| Compound | Symmetry | Method | Remark | Effective mass of electrons [mₑ] |
|---|---|---|---|---|
| ordered Si$_{2.5}$Ge$_{0.5}$C$_{2}$ | I$\bar{4}$, No. 82 | HSE06 | doubtful | 0.25 |
| ordered Al$_{2}$Sn$_{0.5}$Si$_{0.5}$Te | I$\bar{4}$, No. 82 | LDA | doubtful | 0.34 |
| LuGeTe3 | P-31m | rev-vdW-DF2 | - | 0.35 |
| ordered Cd$_{0.25}$Zn$_{0.75}$S$_{0.25}$Te$_{0.75}$ | Amm2, No. 38 | r2SCAN | - | 0.14 |